The (100) face of RaSr₂F₆ [#139] (film 6.3 angstroms in thickness) was studied in HSE, where its theoretical direct gap Eg,dir equals 6.763 eV.
Within HISS, the (112̄0) face of Cd₂Zn₂S₃Se [#160] (film 8.0 angstroms in thickness) is found to have a theoretical direct gap Eg,dir of 3.223 eV.
A freestanding sheet of LaHCl₂ [#160] (2 ML) was studied in HSE06+D3, where its theoretical direct gap Eg,dir equals 5.911 eV.
Mo₂STe₃ [#31] was studied in GW (G0W0 from HSE06), where its theoretical direct gap Eg,dir equals 1.272 eV.
Within HSE, the (100) face of In₂Ga₃P₄As [#44] (film 8.0 angstroms in thickness) is found to have a theoretical direct gap Eg,dir of 2.072 eV.
Within HSE, the (110) face of Sn₂OFBr [#67] (film 5.1 angstroms in thickness) is found to have a theoretical direct gap Eg,dir of 3.450 eV.
CdAt2 [R-3m] was studied in r2SCAN+rVV10, where its theoretical direct gap Eg,dir equals 1.834 eV.
A (112̄0)-oriented slab of Sr₂AsI (slab thickness of about 9 Å, surface indexed in the ordered cell) was studied in r²SCAN, where its theoretical direct gap Eg,dir equals 1.533 eV.
The (112̄0) face of Cd₄HgSTe₄ [#160] (film 9.0 angstroms in thickness) was studied in HSE, where its theoretical direct gap Eg,dir equals 1.929 eV.
Within GGA-PBEsol, Yb₂OS₂ [#14] (remark: 4f levels left out) is found to have a theoretical direct gap Eg,dir of 2.597 eV.
Within SOGGA, the (100) face of Cu₂HfS₃ [#11] (film 18.1 angstroms in thickness) is found to have a theoretical direct gap Eg,dir of 0.520 eV.
Within HSE, Sc3GaAlN5 [Imm2] is found to have a theoretical direct gap Eg,dir of 2.260 eV.